| Compound | Symmetry | Case | Theory | Remark | Substitution energy [eV] |
|---|---|---|---|---|---|
| CdNi4Dy | #216 | In on the Cd site (InCd), 1/4 substitution | PBEsol | not the ground state | -0.51 |
| AuPdPtMg | #47 | Pb on the Mg site (PbMg), 1/8 substitution | HSE06 | - | 1.11 |
| Al5In2P3As4 | #160 | Sb on the As site (SbAs) (site 3 of 4), 1/12 substitution | HSE06 | doubtful: it includes the strain energy of another functional's geometry | 0.75 |
| Ga3Ba2Si | #69 | Al on the Si site (AlSi), 1/4 substitution | SevenNet-0 (machine-learned potential) | - | 0.29 |
| NiPdGe | #129 | Mg on the Pd site (MgPd), 1/8 substitution | PET-OMat-S (machine-learned potential) | - | 0.68 |
| Ba2Ca2PBiO | #107 | K on the Ba site (KBa) (6-fold site), 1/10 substitution | HSE06 | doubtful | 2.02 |
| Al6GaP4As3 | #44 | Ge on the P site (GeP) (site 2 of 2), 1/8 substitution | r2SCAN+D3(BJ) | - | 2.56 |
| ordered Sc0.875Ga0.125N | #12 | O on the N site (ON) (site 2 of 4), 1/24 substitution | SevenNet-l3i5 (machine-learned potential) | - | -3.21 |
| Ba2RhAgN | P4/mmm | O substituting for N, 1 in 6 | MACE-MPA-0 (machine-learned potential) | - | -2.60 |
| H2CuSeO5 | #2 | S on the O site (SO) (site 5 of 5), 1/20 substitution | HSE06 | doubtful: it includes the strain energy of another functional's geometry | 2.23 |
| antiferrodistortive strontium titanate | - | As on the Ti site (AsTi), 1/8 substitution | SevenNet-l3i5 (machine-learned potential) | - | 6.54 |
| zirconia | #137 | Ba on the Zr site (BaZr), 1/16 substitution | r²SCAN | - | 6.94 |